DFT results

Compound  Case  Method  Remark  Thermodynamic charge-state transition energy (0/-1) measured from the valence band top of 4H-SiC [eV]
substitutional B at the C site near the interface between SiO2 and the polar faces of 4H-SiC  1.3 Å inside 4H-SiC from interface 1, SiO2/4H-SiC on the (0001) Si face  HSE06  one site in one model; this method missed its lab check  0.67